DFT results

calcium peroxide (1 1 0) surface [Pna21], O termination above O and CaO, from the bulk band edges by DFT (r2SCAN) -> ionisation energy 5.2 eV
SrZnV2O7 (1 0 -1) surface [P21/c], O termination above ZnO and VO, from the bulk band edges by DFT (r2SCAN) -> ionisation energy 7.5 eV
Ba3CaBi2O9 (01-12) surface [P-3m1], a half layer of O termination above BaBi, from the bulk band edges by DFT (r2SCAN) -> ionisation energy 5.6 eV
Ba2CaSeO6 (1 1 1) surface [Fm-3m], a half layer of Ca termination above Ba, from the bulk band edges by DFT (r2SCAN) -> ionisation energy 3.1 eV
wurtzite beryllium telluride (21-30) surface [P63mc], BeTe termination above BeTe, from the bulk band edges by hybrid DFT (HSE06) -> ionisation energy 5.5 eV
beta-sodium aluminate (1 1 0) surface, NaO termination above Na, from the bulk band edges by DFT (r2SCAN) -> ionisation energy 5.8 eV
3R-copper aluminum oxide (11-20) surface, CuAlO2 termination above CuAlO2, from the bulk band edges by hybrid DFT (HSE06) -> ionisation energy 5.3 eV
silver titanate (1 1 0) surface [C2/c], a half layer of Ag termination above O, from the bulk band edges by DFT (r2SCAN) -> ionisation energy 5.7 eV
TiSn2O6 [P42/mnm], (110) surface, ending in 3 O over Ti2Sn4O6, from the bulk band edges by hybrid DFT (HSE06) -> ionisation energy 8.7 eV
Y2Au5F21 [P2/c], (010) surface, ending in 2 F over 2 F, Au, 2 F, Au2F4 and 2 F, from the bulk band edges by hybrid DFT (HSE06) -> ionisation energy 11.7 eV
La3Si6N11 (1 1 0) surface [P4bm], a half layer of La termination above 2 N, from the bulk band edges by hybrid DFT (HSE06) -> ionisation energy 3.9 eV
clathrate-I silicon (1 1 0) surface, Si termination above Si and 2 Si, from the bulk band edges by hybrid DFT (HSE06) -> ionisation energy 5.9 eV [measured: Si (Fd-3m): ionisation energy = 5.3 eV (single crystal, (110) face, clean reconstructed surface)]